C₁₂H₁₈N₂O₂ (C2/c)
functional: r2SCAN+rVV10
volume: 7.8 Å³ per atom

Pb(IO₃)₂ (lead(II) iodate) (P2₁/c)
functional: r2SCAN
mean Bader charge (Pb): 1.56 e
mean Bader charge (I): 2.67 e
mean Bader charge (O): -1.15 e

MoP₂O₈ (P2₁2₁2)
functional: r2SCAN + SOC
r2SCAN gap with the coupling: 3.95 eV

RaSrO2 (R-3m)
functional: r2SCAN
field gradient Vzz (O): -0.103 ×10²¹ V/m²
field gradient's asymmetry (O): 0.00
quadrupole coupling size (O): 0.064 MHz
highest NQR line (O): 0.019 MHz